aqueous-phase Si–N bond breaking by HF in silicon nitride modeled by the Si(NH₂)₂F-NHSiH₃ cluster, 3 added explicit waters, c(etchant) = 1 mol/L, along the associative path by DLPNO-CCSD(T)/CBS//B3LYP-D4 plus ωB97M-V/SMD solvation (remark: this method missed its lab check) => G(reactant complex) − G(separated reactants) at 25 °C 25.1 kJ/mol, Gibbs free energy of the first transition state (Si-F bond formation) relative to the separated reactants at 25 °C 32.2 kJ/mol, Gibbs free energy at 25 °C of adduct intermediate Int1 referenced to the infinitely separated reactants -48.4 kJ/mol, ΔG(separated reactants → transition state 2) for forming the Si–O bond at 25 °C 11.5 kJ/mol, free energy of intermediate 2 (an adduct) with respect to the isolated reactants at 25 °C 9.3 kJ/mol, ΔG(TS3, 3 H transfers) vs. separated reactants at 25 °C 15.9 kJ/mol
wurtzite-structure Al₀.₇₅Sc₀.₂₅N with 4.17% of its cation sites occupied by B, stress-free, one Al₃₄Sc₁₂B₂N₄₈ SQS, most favourable unconstrained ferroelectric reversal path identified in a cell of 48 f.u. by r2SCAN (remark: not checked against measurements) => switching barrier E_b 59.7 meV per formula unit
o-HfO₂ in Pca2₁, no. 29, F substituting for O (F_O), charge 0, spin 1/2, on the O site with 3 Hf at a mean 2.10 Å, about C1 symmetry, nucleus: Hf with 7 O at 2.06 to 2.25 Å, 3.16 Å from the atom with the most spin by PBEsol on HSE06 geometries (remark: this charge is never the stable one; the electron may be partly the host's own) => local spin population from Voronoi analysis 0.195 electrons
monoclinic (P21/c) HfO2 with Gd on 12.5% of the cation sites and compensating vacancies on 3.12% of the O sites, clamped to the polar phase's (001) plane at -2% biaxial strain, in its own lowest orientation, one quasi-random Hf28Gd4O62 cell by PBEsol (remark: not checked against measurements) => direction-averaged clamped-strain static permittivity 17.5, zero-frequency out-of-plane permittivity, strain-clamped, with the long axis along the film normal and an in-plane twofold axis 15.6, mean optical dielectric constant 4.89, ε_min^S (static, smallest principal value) 15.3, ε_2^S (static, ε_1^S ≤ ε_2^S ≤ ε_3^S, principal values) 18.1, highest principal component of the static clamped-strain permittivity 19.0
substitutional N at the O site in a-InGaZnO with In:Ga:Zn = 2:1:1, charge +1, as N bonded to an O, with O bonded to In at 2.17 Å, In at 2.23 Å, and N bonded to Zn at 1.87 Å, Zn at 1.88 Å, In at 2.14 Å by r2SCAN (remark: a learned potential made the glass) => oxygen–nitrogen bond length 1.489 Å, highest harmonic frequency from a partial Hessian of the defect atoms only 831 cm-1, net Bader charge of that oxygen atom -0.86 e, net Bader charge of that nitrogen atom -0.85 e
monoclinic As2Se3 in P21/c, Cu on As's site, on the 4e site with 3 Se neighbours at a mean 2.43 Å by r2SCAN+rVV10 with HSE06 band edges (remark: this method missed its lab check) => upper limit of the stable charge-state range 2 e, lowest charge state that is stable -2 e
Si3H8 adsorbed on Si-terminated ZrSi2(021) (axes c < a < b) by rev-vdW-DF2 (remark: a pose with a barely broken bond is lower; some starts fell apart, so it may be short-lived) => minimum bond length from adsorbed-species silicon to surface zirconium 3.36 Å, minimum bond length from adsorbed-species hydrogen to surface zirconium 2.10 Å, longest Si-H bond length in the adsorbate 1.53 Å, d_Si–Si of the adsorbed species 2.35 Å
aqueous binding of C₄H₄O₆²⁻ to [Ca(H₂O)₈]²⁺ yielding [Ca(C₄H₄O₆)(H₂O)₅] + 3 H₂O, ligand, in any protonation state: L-tartrate by r2SCAN-D4/SMD//B3LYP-D4 with 12 explicit outer waters (remark: the same calculation in ωB97M-V/SMD missed its lab check; the method's mean absolute error on like measurements is 1.9 log units) => log K for binding at 25 °C 7.6
an O vacancy with added F near the interface of orthorhombic Hf0.5Zr0.5O2(100) on amorphous SiO2, 0.7 Å into the orthorhombic Hf0.5Zr0.5O2 from interface 1 by HISS (remark: one site in one model; the same calculation in HSE06 missed its lab check) => defect charge transition energy (+1/0) above the valence band edge of orthorhombic Hf₀.₅Zr₀.₅O₂ 6.03 eV
gas-phase ion-pair formation e⁻ + Ni(CO)(PMe3) → Ni(CO)⁻ + PMe3⁺ + e⁻ by B2GP-PLYP-D3(BJ)//ωB97X-D3(BJ) (remark: not checked against measurements) => thermochemical reaction threshold ΔE(0 K) 9.18 eV
InGaZnO₄ (amorphous), O atom (neighbours Ga at 1.94 Å (which has 5 O), In at 2.28 Å (6 O), In at 2.33 Å (5 O), Zn at 2.34 Å (5 O), In at 2.43 Å (6 O)), quenched, defect-free, sample ID 6, 1 eV broadening applied, energy calibrant: measured ZnO peak by LAK with a full core hole on r2SCAN geometries (remark: such values missed their lab check; a learned potential made the glass) => O K-edge XANES onset energy at σ = 0.25 Mb 531.83 eV, O K-edge XAS centroid (528–548 eV) 537.97 eV, O K-edge XANES peak energy (peak 1 of 3) 533.4 eV, E_peak (O K-edge XAS, 2nd of 3 peaks) 534.9 eV, oxygen K-edge NEXAFS peak position (3rd peak out of 3) 537.3 eV
amorphous In-Zn oxide (In:Zn = 1:2), defect-free, quenched sample 1 by r2SCAN ΔSCF (remark: such values missed their lab check; a learned potential made the glass) => avg. O 1s − In 3d BE separation shift (sample minus In₂O₃ crystal) -0.07 eV, avg. O 1s − Zn 2p BE separation shift (sample minus ZnO crystal) -0.59 eV
OH⁻-mediated Si–O bond scission in the SiO₂ model cluster Si(OH)₂F-OSi(OH)₃ in water, 4 added explicit waters, c(etchant) = 1 mol/L, along the associative path by ωB97M-V/SMD//B3LYP-D4 (remark: this method missed its lab check) => Gibbs free energy barrier at 25 °C (largest rise from the reactants or any preceding minimum) 35.9 kJ/mol, log10 of the per-bond transition state theory rate in s⁻¹ at 25 °C in 1 M etchant 6.5
elementary step MoI₂* → MoI* + I* on N-covered Mo(110) with 10.7 preadsorbed N atoms per nm², slab area 1.12 × 10⁻¹⁴ cm² per cell by optB88-vdW//rev-vdW-DF2 (remark: the same calculation in rev-vdW-DF2 missed its lab check on clean surfaces' barriers; the layer rearranges into a lower form than its reference; the surface itself rearranges; the layer has a lower arrangement that the search missed; the barrier may be too high, as the path starts above the reactants' lowest state; the layer rearranges into a higher form than its reference, and a lower one may exist) => reverse barrier referenced to the products adsorbed separately 1.65 eV
a-Al₂O₃ (7.2 OH/nm²), O atom (in a molecule with no bond to the surface; bonded to H and C; donating an H bond to O) of intact adsorbed CF3COOH, θ = 0.90 nm⁻² by r2SCAN on r2SCAN+rVV10 geometries (remark: one small patch, and a learned potential made the glass; the surface is metastable, as it has a lower form; at best metastable, as a reacted form is lower) => O Bader charge (ground state) -1.22 e, atoms-in-molecules (AIM) charge on O with the core vacancy present and its charge counted -0.69 e, core-hole-induced increase in the adsorbate's Bader electron count (overestimates CT) 0.15
PtSi in Pnma, Si on Pt's site by r2SCAN + defect scattering theory (remark: not checked against measurements; the crystal distorts easily, so it may depend on the cell) => Δρ_0,avg/c in the dilute limit 47.9 μΩ cm per at.%
the reaction (Cp)* → cyclo[CCHCHCHCH]* + H* on Si-terminated NiSi2(111) by optB88-vdW//rev-vdW-DF2 (remark: not checked against measurements) => ΔE_r (each adsorbed species calculated separately) 0.13 eV
the gas-phase dissociative ionization e⁻ + SnMe2Cl2 → SnMe2Cl + Cl⁺ + 2 e⁻ by CCSD(T)//ωB97X-D3(BJ) (remark: not checked against measurements) => thermochemical reaction threshold ΔE(0 K) 16.97 eV
gaseous c-C4F6, name: hexafluorocyclobutene by B2GP-PLYP-D3(BJ)//ωB97X-D3(BJ) (remark: not checked against measurements) => vertical detachment energy of the anion 2.16 eV
otherwise hydrogen-terminated Si(001) 2x1 surface, reaction SiCl3* + H* → SiCl2* + HCl(g) (elimination from an adsorbed fragment; the group's Cl leaves with the other site's H, and its Si atom bonds to that site) at neighbouring atoms of two dimers in one row (Ge-SiCl3 and Ge-H), slab model with a 2.36 nm² lateral cell by rev-vdW-DF2//r2SCAN+rVV10 (remark: not checked against measurements) => reaction energy including product desorption 1.69 eV, E_rxn, adsorbed final state, no desorption 1.50 eV, ΔE_des of the gaseous product 0.19 eV
amorphous In-Ga-Zn-O (In:Ga:Zn = 2:1:2), O atom (bonded to 1 In, 1 Ga and 2 Zn; 2.94 Å from the defect) at an O vacancy holding one H (charge -1; as H on metal; the missing O was bonded to 1 In, 1 Ga and 1 Zn; nearest metals Ga at 1.8 Å, Zn at 2.0 Å, In at 2.5 Å, Zn at 3.0 Å and Zn at 3.3 Å) by LAK on r2SCAN geometries (remark: such values missed their lab check; a learned potential made the glass; it may ionize in a larger cell; metals trap two of the electrons, and in HSE06 such forms are almost never as stable as charge +1; includes a lasting rearrangement of the glass; the sign means little, as η is near 1) => ¹⁷O quadrupolar coupling constant C_Q 2.04 MHz
cubic Si in Fd-3m, no. 227, (311) cleavage, stepped cleavage, 7.69 × 13.33 Å surface cell, γ = 73° by HSE06 on r2SCAN geometries (remark: not checked against measurements) => ideal work of separation to form two relaxed surfaces in the most favorable configuration found with r2SCAN 3.00 J/m²
the gas-phase dissociation iBu⁺ (rearranged) → CH3CH(CH)CH3⁺ (rearranged) + H, parent molecule: isobutyl radical by ωB97M-V//ωB97X-D3(BJ) (remark: not checked against measurements) => dissociation energy D_0 3.76 eV
bare NiSi(010), in the setting Pnma, whose b is the shortest axis, C atom (bonded to 3 H and C; one of 2 alike) of intact adsorbed acetylacetone (enol), coverage 0.89 per nm² by RPBE ΔSCF on r2SCAN+rVV10 geometries (remark: not checked against measurements; the thin slab distorts; the surface is metastable, as it has a lower form) => core-level C 1s binding-energy shift (relative to C bonded to 3 H and C in gaseous Hacac, 1.50 Å from its heavy neighbour, after adding the adsorbate-free surface's work function) -1.12 eV
superlattice of alternating (111) layers of rock-salt MgO and BeO, 2/1 cation-layer stacking, stress-free Pc structure by HSE06 on r2SCAN+rVV10 geometries (remark: not checked against measurements; the rock-salt cell is probably only metastable; the rock-salt cell is far from its ideal form; functionals give different space groups) => computed band-gap energy 6.0 eV
cubic InCa in Pm-3m, no. 221 by RPBE + Boltzmann transport with electron-phonon scattering (remark: the same calculation in r2SCAN missed its lab check; the lattice has imaginary phonons at 295 K in one or more functionals) => resistivity due to electron-phonon scattering at 295 K 15.9 μΩ cm, phonon-limited electron mean free path at 295 K, calculated as ρλ divided by the phonon-limited resistivity 7.85 nm
gas-phase dissociative ionization e⁻ + Al(vinyl)3 → Al(vinyl)2 + C2H3⁺ + 2 e⁻ by B2GP-PLYP-D3(BJ)//ωB97X-D3(BJ) (remark: not checked against measurements) => thermochemical reaction threshold ΔE(0 K) 12.49 eV
gas-phase reaction Pb(OtBu)4 → Pb(OH)(OtBu)3 + Me2C=CH2 by PBE0-D3(BJ)//ωB97M-V (remark: not checked against measurements) => ΔH‡ (298 K), one step 223.5 kJ/mol
two-atom system of uncharged Ar and Pd in free space, ΔE = E_pair − ΣE_atom, lowest electronic state identified by scalar-relativistic ωB97M-V (remark: not checked against measurements) => potential energy of interaction with the atoms 2 Å apart 1.092 eV, potential energy of interaction with the atoms 2.2 Å apart 0.298 eV, potential energy of interaction with the atoms 2.4 Å apart 0.023 eV
Cu at the Σ11 (113)[1-10] symmetric tilt grain boundary in fcc Rh, substituting for Rh, 1.19 solute atoms per nm² by PBEsol + Landauer transport (remark: the same calculation in r2SCAN missed its lab check on pure metals' clean boundaries; may not be converged) => ΔRA relative to the clean boundary 0.037 fΩ m², Sharvin-corrected specific resistance 0.238 fΩ m², mean electron reflectivity 35.9 %, Landauer G/A 1.506 ×10¹⁵ S/m²
amorphous Ga₂O₃ containing an Cl_i defect, E_F = E_CBM, with respect to ½Cl₂, site geometry at charge -1: chloride ion, d(Cl–Ga) = 2.31 and 2.35 Å by HSE06 (relaxed in HSE06) (remark: a learned potential made the glass; not checked against measurements; one site in one model) => formation energy at charge -1 -1.47 eV
wurtzite-structure Ga₀.₇₅Sc₀.₂₅N with 25% of its cation sites occupied by Al, stress-free, one Ga₂₄Sc₁₂Al₁₂N₄₈ SQS, most favourable unconstrained ferroelectric reversal path identified in a cell of 48 f.u. by r2SCAN+rVV10 (remark: not checked against measurements) => switching barrier E_b 84.8 meV per formula unit